{"compound": "TiHf2HgS6", "space_group": "R-3", "method": "r2SCAN+rVV10", "volume [Å³ per atom]": 28.0}
{"compound": "BeGeCl4", "space_group": "P21/m", "method": "vdW-DF-cx", "net moment [μB per atom]": 0.00}
{"compound": "PbGeO3", "space_group": "R-3", "method": "r2SCAN+rVV10", "net moment [μB per atom]": 0.00}
{"compound": "HF assisted by trifluoroacetic acid at T = 185 °C and P = 3000 Pa", "method": "PySCF (B3LYP, small basis)", "remark": "the pressure is the additive's, beside 1,000 Pa of HF", "helper's share of the nitride's rate": 0.97, "helper's saddle energy on oxide [eV]": 0.11, "log10 of the nitride's etch rate in nm/min": -1.20, "log10 of the selectivity for nitride": 4.10}
{"compound": "HoOsSi", "space_group": "Pnma", "method": "r2SCAN", "remark": "4f levels left out", "calculated band gap [eV]": 0.00}
{"compound": "LAU-type SiO2 (225 K, 2 bar)", "system": "10% Kr in Ar", "method": "VASP (rev-vdW-DF2)", "selectivity": 16.8}
{"compound": "InKCl2", "space_group": "Cmcm", "method": "TASK", "calculated excess of the least direct gap over the band gap in TASK [eV]": 0.40}
{"compound": "Li4CaCdO4", "space_group": "P-3m1", "method": "r2SCAN", "energy of formation [eV per atom]": -2.07}
{"compound": "Rh3Au/Pt(111) at 200 °C", "method": "Our DFT code (PBE)", "d-band centre [eV]": -1.66, "lowest exchange energy with the second layer [eV]": -0.43, "C-O stretch of atop CO [cm⁻¹]": 2030, "desorption temperature [K]": 601, "CO coverage [ML]": 0.74}
{"compound": "Li2CeN2", "space_group": "P-3m1", "system": "(01-11) surface", "method": "r2SCAN+rVV10", "surface energy [J/m²]": 0.94}
{"compound": "CdCu2I4 (100) surface", "space_group": "I-42m", "method": "optB86b-vdW", "surface energy [J/m²]": 0.26}
{"compound": "LaMg3Ru2", "space_group": "P6/mmm", "method": "r2SCAN", "density [g/cm³]": 5.64, "energy above competing phases [meV/atom]": 260, "cohesive energy [eV/atom]": 3.54, "states at Fermi level [per eV per atom]": 0.74}
{"compound": "CuTmGe", "space_group": "P63mc", "method": "r2SCAN", "energy of formation [eV per atom]": -0.77}
{"compound": "Cu2ZrP2", "space_group": "P-3m1", "method": "r2SCAN", "energy of formation [eV per atom]": -0.78}
{"compound": "MoC metal gate on 1.8 nm HfO2 over 0.4 nm SiO2 (cap plane: 1 Sc, oxygen plane: 3 N, contact plane: 2 Re)", "method": "VASP (PBE)", "threshold voltage [V]": 0.450, "log10 of the gate leakage [A/cm²]": -2.78, "effective work function [eV]": 4.64}
{"compound": "glaserite-type V2ScK3O8", "method": "HSE06", "calculated band gap [eV]": 4.71}
{"compound": "TlYS2", "space_group": "P63/mmc", "method": "r2SCAN+rVV10", "volume [Å³ per atom]": 25.7}
{"compound": "AlTlI4", "space_group": "P21/m", "method": "r2SCAN+rVV10", "volume [Å³ per atom]": 41.5}
{"compound": "TlBiF8", "space_group": "P-1", "method": "r2SCAN+rVV10", "density-of-states mass of the electrons [mₑ]": 1.13, "electron mass in the lightest direction [mₑ]": 0.86, "electron mass in the heaviest direction [mₑ]": 1.46, "electrons' distance to the next band at their edge [eV]": 3.28, "density-of-states mass of the holes [mₑ]": 14.59, "hole mass in the lightest direction [mₑ]": 3.75}
{"compound": "YHTe", "space_group": "P-6m2", "method": "r2SCAN+rVV10", "net moment [μB per atom]": 0.00}
{"compound": "Sn4RhNi", "space_group": "P4/mmm", "method": "r2SCAN", "density [g/cm³]": 8.55, "energy above competing phases [meV/atom]": -2, "cohesive energy [eV/atom]": 4.13, "states at Fermi level [per eV per atom]": 0.38}
{"compound": "K2CuP", "space_group": "Cmcm", "method": "r2SCAN+rVV10", "volume [Å³ per atom]": 25.4}
{"compound": "TiPbO4", "space_group": "P21212", "method": "r2SCAN", "net moment [μB per atom]": 0.00}
{"compound": "SrCa4O5", "space_group": "R-3m", "method": "an optimally tuned hybrid (PBE-based)", "tuned share of exact exchange at short range [%]": 27.7, "spread of the Wannier function that it's tuned on [Å²]": 1.27}
{"compound": "Ba5Pd4As4", "space_group": "Immm", "method": "PBEsol", "energy of formation [eV per atom]": -0.94}
{"compound": "MnBrCl", "space_group": "Pmm2", "method": "r2SCAN+rVV10", "lead of parallel spins over the best other order [meV per magnetic atom]": -78}
{"compound": "Sn3Zn4PbO12", "space_group": "R3c", "method": "r2SCAN+rVV10", "calculated band gap [eV]": 1.35}
{"compound": "B2 TlLa (211) surface", "method": "PBE", "surface energy [J/m²]": 0.74}
{"compound": "4H-SiC, doped with 10^20.3 cm⁻³ Al, grown at 2100 °C with anion share 1", "method": "VASP (PBEsol with hybrid band edges)", "log10 of the holes per cm³": 17.93, "supersaturation [eV]": 0.0484}
{"compound": "PbCa4I4", "space_group": "C2/m", "method": "rev-vdW-DF2", "density [g/cm³]": 4.26, "energy above competing phases [meV/atom]": 100}
{"compound": "spinel Al2MgS4", "system": "ion: Mn2+", "method": "r2SCAN+U, scaled to measurement", "energy of Mn²⁺'s emission from r2SCAN+U [eV]": 2.16}
{"compound": "Au2Pd2Mg3", "space_group": "I4/mmm", "method": "r2SCAN", "energy of formation [eV per atom]": -0.61}